{"compound": "the reaction Co(CO)3(NO)* → Co(CO)2(NO)* + CO* on Si-terminated CoSi2(111) precovered with 5.4 I per nm²", "system": "1.12 nm² cell", "method": "optB88-vdW//rev-vdW-DF2", "remark": "the same calculation in rev-vdW-DF2 missed its lab check on clean surfaces' barriers; DFT didn't follow the whole path; the clean surface's value is doubtful; it binds differently on the clean surface", "TS energy shift, covered minus clean surface, gas-referenced [eV]": 0.27}
{"compound": "Ga2O3 in the amorphous phase", "system": "Ga atom (neighbours O at 1.83, 1.84 and 1.92 Å; H at 1.60 Å; nearest metal Ga at 3.06 Å; 1.6 Å from the defect) at an O vacancy holding two H (charge +2; as one H on metal and a hydroxyl; the missing O was bonded to 3 Ga; nearest metals Ga at 1.9 Å, Ga at 2.3 Å, Ga at 2.5 Å, Ga at 2.7 Å and Ga at 2.9 Å)", "method": "r²SCAN ΔSCF", "remark": "not checked against measurements; a learned potential made the glass; without the cell's charged background, about 0.2 eV higher per unit of positive charge", "Ga 2p binding energy relative to the average for gallium in the defect-free film [eV]": -0.34}
{"compound": "α-AlF3(11-20)", "system": "reaction Al(py)2* + 3 F* → Al vacancy + AlF3(py)2(g) (py = pyridine) at a top Al atom (originally bonded to 5 F), simulation cell with a 1.39 nm² cross-section parallel to the surface", "method": "HSE06-D3(BJ)//r²SCAN+rVV10", "remark": "not checked against measurements; a state may be metastable", "ΔE_des of the etch product [eV]": 4.65}
{"compound": "CH3CH2OH(ads) → CH2CH2OH(ads) + H(ads) on Ir(111) at a PF3 precoverage of 2.9 nm⁻²", "system": "1.03 nm² of surface per periodic cell", "method": "harmonic transition-state theory on RPBE//rev-vdW-DF2", "base-10 logarithm of the forward reaction rate constant in s⁻¹ at 200 °C": 1.6, "base-10 logarithm of the forward reaction rate constant in s⁻¹ at 300 °C": 3.4, "base-10 logarithm of the forward reaction rate constant in s⁻¹ at 400 °C": 4.6, "base-10 logarithm of the per-site reverse rate constant in s⁻¹ at 300 °C and unit coverages": 6.9}
{"compound": "C-type yttrium oxide", "system": "Hf_Y-Hf_Y pair, charge -1, spin 1/2, on the Y site with 6 O at a mean 2.28 Å and the Y site with 6 O at a mean 2.28 Å, about C1 symmetry, nucleus: Y with 6 O at 2.27 to 2.39 Å, with the most spin", "method": "hybrid DFT (HSE06)", "remark": "hardly checked against measurements for such a metal; the orbital term is left out, and may be large; the isotropic part lacks core polarization", "yttrium-89 principal hyperfine coupling closest to zero [MHz]": -31.8, "⁸⁹Y hyperfine A-tensor eigenvalue of second-largest magnitude [MHz]": -32.8, "⁸⁹Y hyperfine A-tensor eigenvalue of largest magnitude [MHz]": -43.7}
{"compound": "the reaction CH3OH* → CH3O* + H* on Mo(110) precovered with 1.8 CH2CHCHCH2 per nm²", "system": "1.12 nm² cell", "method": "optB88-vdW//rev-vdW-DF2", "remark": "the same calculation in rev-vdW-DF2 missed its lab check on clean surfaces' barriers; the layer has a lower arrangement that the search missed", "barrier height from the adsorbed reactant to the transition state [eV]": 0.15, "reverse activation barrier from the separately adsorbed products [eV]": 1.83, "TS energy shift, covered minus clean surface, gas-referenced [eV]": -0.02}
{"compound": "zinc blende AlN with Li on 8.33% of the cation sites and Ti on 16.7% of the cation sites", "system": "stress-free, one quasi-random Al36Ti8Li4N48 cell", "method": "HSE06 on r²SCAN+rVV10 geometries", "remark": "not checked against measurements", "energy difference from the wurtzite phase, E − E_wurtzite [meV per formula unit]": 108.8}
{"compound": "ordered Ga0.875Al0.125As", "space_group": "F-43m", "system": "point defect Sb_Ga, chemically ordered alloy, 4a site, 4 As neighbors, mean bond length 2.46 Å", "method": "DD-RSH-CAM", "PL FWHM (300 K, hole capture, initial charge +1) [eV]": 0.26}
{"compound": "ZrB2 (zirconium diboride)", "space_group": "P6/mmm", "system": "added Au atom, kick-out configuration on an B site", "method": "DFT (r2SCAN)", "atomic magnetic moment of gold [Bohr magnetons]": 0, "V_rel [Å^3]": 30.4, "closest Au-B contact [Å]": 2.09, "closest Au-Zr contact [Å]": 2.68}
{"compound": "ferroelectric Pca2_1 HfO2(001) film sandwiched between N-terminated HfN(111) electrodes under short-circuit conditions", "system": "tFE = 8 cation layers, B1-HfN strained to the FE lattice, abrupt monodomain model, P vs. cubic fluorite", "method": "TASK on r²SCAN+rVV10 geometries", "remark": "the same calculation in r2SCAN+rVV10 missed its lab check; the electrode is strained by up to 5.8%; an electrode reconstructed; includes any change in the interface's bonding", "n-type SBH difference between polarization states (away from minus toward the electrode) [eV]": -0.25}
{"compound": "amorphous In-Ga-Zn oxide (In:Ga:Zn = 2:1:1)", "system": "O atom (bonded to 3 In and 1 Zn; to 4 In without the defect; 2.43 Å from the defect) at an O vacancy holding two H (charge 0; as two H on metals; the missing O was bonded to 3 In; nearest metals In at 1.9 Å, In at 2.1 Å, In at 2.3 Å, In at 3.1 Å and Ga at 3.4 Å)", "method": "HSE06 on r²SCAN geometries", "remark": "such values missed their lab check; a learned potential made the glass", "¹⁷O quadrupole coupling C_Q (eQV_zz/h) [MHz]": 4.92}
{"compound": "the gas-phase oxidative addition Ru(CH2CHCH2)2 + HCl → RuH(CH2CHCH2)2Cl", "method": "ωB97X-D3(BJ)", "remark": "a species has a lower, rearranged form", "Cl···H separation in the product after cleavage of this bond [Å]": 2.82, "residual Cl···H Mayer bond order in the product after cleavage of that bond": 0.03, "distance between the newly bonded Ru and Cl atoms in the product [Å]": 2.34, "BO_Mayer(Ru–Cl) of the new bond in the product": 0.84, "distance between the newly bonded Ru and H atoms in the product [Å]": 1.52, "BO_Mayer(Ru–H) of the new bond in the product": 0.94}